DFT results

With ωB97M-V//ωB97X-D3(BJ), we obtain for the gas-phase dissociation Ir(EtCp)(C2H4)2 → Ir(EtCp)(C2H4) + C2H4 (remark: not checked against measurements) a bond dissociation energy at 0 K of 2.07 eV.

With RPBE + Boltzmann transport with electron-phonon scattering, we obtain for MgAgAs-type AuPbY (remark: the same calculation in r2SCAN missed its lab check on Hall coefficients for a constant mean free path; it has a gap, or nearly one, in some functional, so may be no metal; may not be converged; the functionals disagree on the Hall coefficient's sign) a weak-field ordinary Hall coefficient at 295 K of 17.6 ×10⁻¹⁰ m³/C and a phonon-limited μH(295 K) of 11 cm²/(V s).

Calculations on the [010]-tilt symmetric (101) grain boundary in WSi2 (C11b structure) with PBEsol + Landauer transport (remark: the same calculation in r2SCAN missed its lab check on pure metals' clean boundaries; sensitive to the cell, as the crystal has few channels) yield a specific resistance of 3.13 fΩ m², a mean electron reflection probability of 32.8 % and a ballistic Landauer conductance per unit area of 0.1047 ×10¹⁵ S/m².

With PBE0-D3(BJ), we obtain for gaseous Si(SiH3)(OMe)3 a permanent dipole moment of 1.43 D, a HOMO eigenvalue of -7.67 eV, a calculated ΔE_HOMO-LUMO of 7.46 eV, an E_ZPE of 402.8 kJ mol⁻¹, a S°(298 K) of 487 J/(mol K) and a harmonic frequency of the mode with the highest IR intensity of 1140 1/cm.

With rev-vdW-DF2//r²SCAN+rVV10, we obtain for the reaction O-AlMe(OiPr)* + H2O → O-Al(OH)(OiPr)* + CH4 (co-reactant's ligand exchange; following O-H* + AlMe2(OiPr) → O-AlMe(OiPr)* + CH4; the grafted Al is bonded to two O of the surface) on amorphous InGaZnO4 surface with an OH density of 6.9 nm⁻² (1.16 nm² supercell) (remark: not checked against measurements; one patch of a glass that a learned potential made) an adsorption energy of the reactant before it reacts (negative values mean binding) of -0.81 eV, a reaction energy ΔE, separated reactants → separated products of -1.37 eV, an energy of the adsorbed products relative to the separated reactants, before desorption of -1.49 eV and an E_des of the gaseous product of 0.12 eV.

Calculations on B2H6 adsorbed on amorphous Al2O3 surface with an OH density of 7.2 nm⁻² (10 Pa gas pressure, 1.11 nm² cell) with transition-state theory on optB88-vdW//r²SCAN+rVV10 (remark: not checked against measurements; includes a surface proton's move; one patch of a glass that a learned potential made; the slab has a lower form) yield a log10 of the equilibrium site occupancy (fraction of sites) by the intact molecule at 250 °C, neglecting reactions of -6.1.

With r²SCAN-D4//ωB97X-D3(BJ), we obtain for the dissociation of an isolated InHBr2 molecule into InHBr and Br⁻ upon capture of a free electron (remark: not checked against measurements) a thermodynamic threshold (T = 0 K) of 0.04 eV.

With PBEsol, we obtain for interstitial Zr in ZrAl (Cmcm) (remark: not checked against measurements; its lowest form is Zr on Al's site plus Al interstitial) an effective energy of formation of the defect at 300 °C, stoichiometric crystal of 3.33 eV and a binding energy Eb for Zr on Al's site and Al interstitial (energy cost of separating the pair) of 0.34 eV.

With ωB97M-V/C-PCM//B3LYP-D4, we obtain for the NH3-facilitated splitting of the Si–N linkage of Si(OH)3-N(SiH3)2 (a molecular model of silicon nitride) by water in aqueous media (microsolvated by 3 extra waters, 1 mol/L etchant, associative route) (remark: this method missed its lab check; ωB97M-V's Si-N barriers are far below those from measured etch rates) a Gibbs free energy of activation ΔG‡ at 25 °C for the greatest climb from the reactants or any previously reached minimum of 80.0 kJ mol⁻¹ and a log10(k_Eyring/s⁻¹) per bond at 25 °C with 1 mol/L etchant of -1.2.

Calculations on the reaction NH* + O* → OH* + N* on Si-terminated hexagonal MoSi2(10-11) with rev-vdW-DF2 (remark: this method missed its lab check) yield an activation energy relative to the separately adsorbed reactants of 0.94 eV.

Calculations on the N-site O impurity paired with one Al vacancy at the (11-20) wall between 180° domains in wurtzite AlN (armchair inversion DW, two-site defect carrying charge -2 at (0.333, 0.667, 0) and (-0.333, 0.333, 0) in the high-symmetry nonpolar cell, 1 per 107 Å² of DW) with r²SCAN on r²SCAN+rVV10 geometries (remark: not checked against measurements; uncorrected for its images' field, which can attract the wall) yield a defect binding energy at the domain wall, where positive values favour binding of 0.381 eV and an abs(E_domain 1 − E_domain 2) of the defect of 0.000 eV.

With r2SCAN, we obtain for the nearest metal to an H on metal at an O vacancy holding one H (charge +1) in a-In-Zn-O (cation ratio In:Zn = 1:3) (remark: such values missed their lab check; a learned potential made the glass; some sites aren't minima in HSE06; some sites include a lasting rearrangement of the glass) a magnitude of the ⁶⁷Zn quadrupole coupling constant C_Q, averaged over 12 sites where the metal is Zn of 18.0 MHz, a ⁶⁷Zn C_Q magnitude (min of 12 Zn sites) of 9.2 MHz, an unsigned ⁶⁷Zn QCC (C_Q), max. over 12 Zn sites of 38.9 MHz and a 1σ dispersion in the magnitude of C_Q (e²qQ/h) for ⁶⁷Zn over 12 zinc sites of 7.8 MHz.

With r²SCAN+rVV10, we obtain for Cu5/Mo(110) (energetically best mounded or standing shape) a smallest Cu-Cu separation within the cluster of 2.33 Å, a d_min to surface Mo of 2.49 Å, a Bader charge transfer from the cluster to the support (positive when the cluster loses electrons) of -0.93 e, a total Hirshfeld spin moment of the cluster of 0.0 μB and an adhesion energy from a single-point free-cluster reference at the supported geometry (positive if bound) of 10.62 eV.

Calculations on gas-phase ligand exchange between MoF6 and AlH3 to form MoHF5 and AlH2F with PW6B95-D3(BJ)//ωB97X-D3(BJ) (remark: not checked against measurements) yield a singlet TS enthalpy at 298 K with respect to the isolated reactants (step 1 of 2) of -9.8 kJ mol⁻¹.

Calculations on the (111) ISF in AsIn (No. 216) (using a short periodic cell) with HSE06 on r²SCAN geometries (remark: the same calculation in r2SCAN missed its lab check on alloys) yield a planar fault energy of 25.6 mJ/m².

Calculations on an O atom (bonded to 1 In, 1 Ga and 2 Zn at 1.89 to 2.32 Å) in amorphous multicomponent oxide with In, Ga and Zn cations in a mole ratio of 1:1:2 (defect-free, melt-quenched sample 4) with LAK on r²SCAN geometries (remark: such values missed their lab check; a learned potential made the glass) yield a nuclear quadrupole coupling constant C_Q of ¹⁷O of 2.66 MHz.